Within r2SCAN+rVV10, PaCI (C2/m) is found to have a formation energy of -0.88 eV per atom.
Li3Ru4O9 (lithium ruthenium oxide) (C2/m) was studied in DFT-r2SCAN, where its formation energy equals -1.32 eV per atom.
Within DFT-r2SCAN, Sc4Zr3O12 (scandium zirconium oxide) (R3) is found to have a formation energy of -3.79 eV per atom.
NaLi2 intermetallic (P6/mmm) was studied in DFT-PBE, where its formation energy equals 0.06 eV per atom.
Within r2SCAN+rVV10, HgNb2S4 (mercury niobium sulfide) (R-3m) is found to have a formation energy of -1.04 eV per atom.
Within r2SCAN+D4, YAlCO (P6_3mc) is found to have a formation energy of -1.87 eV per atom.
Bi2Th3O7Se2 (R-3m) was studied in r2SCAN+rVV10, where its formation energy equals -2.98 eV per atom.
CrB-type SrGe was studied in DFT-r2SCAN, where its formation energy equals -0.73 eV per atom.
Within DFT-r2SCAN, Bi2Ni3Mn2O12 (R-3) is found to have a formation energy of -1.28 eV per atom.
Within r2SCAN+rVV10, CsMgCl3 (cesium magnesium chloride) (P6_3/mmc) is found to have a formation energy of -2.35 eV per atom.
Cs2Ag2HfTe4 (cesium silver hafnium telluride) (C222) was studied in r2SCAN+rVV10, where its formation energy equals -0.91 eV per atom.
ordered Hf0.75Zr0.25 (R3m) was studied in DFT-r2SCAN, where its formation energy equals 0.05 eV per atom.
Ba2CoSbO6 (I4/mmm) was studied in DFT-r2SCAN, where its formation energy equals -2.20 eV per atom.
Within r2SCAN+U, Rb2CrO3 (C2/c) is found to have a formation energy of -1.99 eV per atom.
Within DFT-r2SCAN, CuFeO(PO4) (C2/c) is found to have a formation energy of -1.76 eV per atom.
Within r2SCAN+rVV10, Cs2NaVS4 (cesium sodium vanadium sulfide) (Fddd) is found to have a formation energy of -1.35 eV per atom.
Zn2Al3CrO8 (zinc aluminum chromium oxide) (R-3m) was studied in r2SCAN+U, where its formation energy equals -2.80 eV per atom.
LiCu3Fe4O12 (Im-3) was studied in r2SCAN+U, where its formation energy equals -1.22 eV per atom.
CsNiAuF6 (cesium nickel gold fluoride) (I-4m2) was studied in r2SCAN+U, where its formation energy equals -1.92 eV per atom.
Within r2SCAN+U, CsMn2F6 (cesium manganese fluoride) (Fd-3m) is found to have a formation energy of -2.96 eV per atom.
Rb3MnF6 (rubidium manganese fluoride) (I4_1/a) was studied in r2SCAN+U, where its formation energy equals -2.99 eV per atom.
Within DFT-r2SCAN, Rb3(SeO4)2 (C2/m) is found to have a formation energy of -1.27 eV per atom.
Within DFT-r2SCAN, Li3Gd2NiSn2 intermetallic (Pn-3m) is found to have a formation energy of -0.49 eV per atom.
Mg2Cd5Te2Se5 (Imm2) was studied in DFT-r2SCAN, where its formation energy equals -0.90 eV per atom.
Within r2SCAN+rVV10, LaAcFe2O6 (lanthanum actinium iron oxide) (R-3) is found to have a formation energy of -2.85 eV per atom.
Rb3MgH5 (rubidium magnesium hydride) (I4/mcm) was studied in DFT-PBE, where its formation energy equals -0.20 eV per atom.
Li3AsSe4 (I-42m) was studied in DFT-HSE06, where its formation energy equals -0.82 eV per atom.
Within DFT-r2SCAN, Li4YbAs2 (lithium ytterbium arsenide) (R-3m) is found to have a formation energy of -0.97 eV per atom.
YAgO2 (R-3m) was studied in DFT-r2SCAN, where its formation energy equals -2.49 eV per atom.
Within DFT-r2SCAN, RaTe (radium telluride) (Fm-3m) (NM calculation) is found to have a formation energy of -2.01 eV per atom.
NdRu2Si2 (neodymium ruthenium silicide) (I4/mmm) was studied in DFT-PBE, where its formation energy equals -0.86 eV per atom.
AgBiO2 (silver bismuth oxide) (P2_1/m) was studied in DFT-HSE06, where its formation energy equals -0.71 eV per atom.